DFT results

crystal & symmetry & system & functional & remark & result \\
\hline
La-Pd-Zn-Ga compound LaPdZnGa2 & I-4m2 & - & HSE12s & - & density of states N(E) averaged over approximately EF ± 0.2 eV 0.523 states/eV per atom \\
Y-Pt-Zn compound Y6PtZn5 & Cmmm & (010) surface, 7.4-Å-thick slab & HSE12s & - & density of states N(E) averaged over approximately EF ± 0.2 eV 0.775 states/eV per atom \\
Cu8Si (copper silicide) & I4/mmm & (100) surface, 11.3-Å-thick slab & HSE12 & - & density of states N(E) averaged over approximately EF ± 0.2 eV 0.231 states/eV per atom \\
Hf2N & P-3m1 & (10-10) surface, 11.1 Å film & r²SCAN & - & density of states N(E) averaged over approximately EF ± 0.2 eV 0.853 states/eV per atom \\
Y3Ag2Si4 (yttrium silver silicide) & C2/m & (010) surface, 8.4-Å-thick slab & LDA & - & density of states N(E) averaged over approximately EF ± 0.2 eV 0.386 states/eV per atom \\
Ca-La-Cu-Ga compound CaLaCuGa & F-43m & (110) surface, 12.8-Å-thick slab & LDA & - & density of states N(E) averaged over approximately EF ± 0.2 eV 0.735 states/eV per atom \\
Au-Ag compound Au3Ag4 & C2/m & (100) surface, 12.3-Å-thick slab & HSE06 & doubtful & density of states N(E) averaged over approximately EF ± 0.2 eV 0.237 states/eV per atom \\
Ta-V-Mn compound Ta4VMn5 & P4/mmm & (101) surface, 11.7-Å-thick slab & r²SCAN+rVV10 & - & density of states N(E) averaged over approximately EF ± 0.2 eV 0.508 states/eV per atom \\
L10 VPt & - & - & TM & - & density of states N(E) averaged over approximately EF ± 0.2 eV 0.675 states/eV per atom; Fermi-surface average of vF 4.653 10⁵ m/s \\
ordered Hf0.5Ti0.5SeTe & Cm & two-dimensional crystal, 3 layers thick & GGA-PBEsol & - & density of states N(E) averaged over approximately EF ± 0.2 eV 0.248 states/eV per atom \\
Ti2NbGe6 (titanium niobium germanide) & - & (001)-oriented film, approximately 14 Å in thickness, {0001}-oriented in the parent hexagonal frame, hafnium in place of the outermost titanium & HSE06 & - & density of states N(E) averaged over approximately EF ± 0.2 eV 0.393 states/eV per atom \\
Mg-Hf-Au compound Mg5HfAu6 & C2/m & (100) surface, 7.0-Å-thick slab & SG4 & - & density of states N(E) averaged over approximately EF ± 0.2 eV 0.446 states/eV per atom \\
Nb-Rh-Au compound NbRhAu & I4mm & (100) surface, 8.4-Å-thick slab & LDA & - & density of states N(E) averaged over approximately EF ± 0.2 eV 0.845 states/eV per atom \\
Zr-Co-Bi compound Zr3CoBi & P21/m & - & AM05 & - & density of states N(E) averaged over approximately EF ± 0.2 eV 0.860 states/eV per atom \\
MgLa2Al & Fm-3m & (110) surface, 5.4 Å film & GGA-PBEsol & - & density of states N(E) averaged over approximately EF ± 0.2 eV 1.475 states/eV per atom \\
ZrTiSi (zirconium titanium silicide) & P4/nmm & - & WC & - & density of states N(E) averaged over approximately EF ± 0.2 eV 0.876 states/eV per atom \\
Si2CGe(010) surface & C2/m & 8.8-Å-thick slab & MVS & - & density of states N(E) averaged over approximately EF ± 0.2 eV 0.243 states/eV per atom \\
Pd3Ag & P63/mmc & - & r²SCAN+rVV10 & - & density of states N(E) averaged over approximately EF ± 0.2 eV 1.140 states/eV per atom \\
Hf-Cu compound HfCu2 & I4/mmm & - & LDA & - & density of states N(E) averaged over approximately EF ± 0.2 eV 0.487 states/eV per atom; Fermi-surface average of vF 2.817 10⁵ m/s \\
HfTa2Nb2C5 (hafnium tantalum niobium carbide) & C2/m & (001) surface, 10.0-Å-thick slab & r²SCAN+SOC & - & density of states N(E) averaged over approximately EF ± 0.2 eV 0.293 states/eV per atom \\
Nb2B3 (niobium boride) & Cmcm & (001) surface, 7.8-Å-thick slab & r²SCAN+SOC & - & density of states N(E) averaged over approximately EF ± 0.2 eV 0.263 states/eV per atom \\
Ir-Ni compound IrNi4 & - & (100)-oriented film, film thickness ~8 Å, {310}-oriented with respect to the parent cubic axes, Fe in place of the outermost Ni & HISS & - & density of states N(E) averaged over approximately EF ± 0.2 eV 0.203 states/eV per atom; spin polarisation near the Fermi level 9.46 %; maximum atom-resolved spin moment 3.450 μ_B \\
Ti-In compound Ti5In & - & (010)-oriented film, ~12 Å thick, outermost Ti replaced by Zr & GGA-PBEsol & - & density of states N(E) averaged over approximately EF ± 0.2 eV 1.165 states/eV per atom; spin polarisation near the Fermi level -0.79 %; maximum atom-resolved spin moment 0.089 μ_B \\
RhPt & I41/amd & (110) surface, 6.8 Å film & rev-vdW-DF2 & - & density of states N(E) averaged over approximately EF ± 0.2 eV 1.760 states/eV per atom \\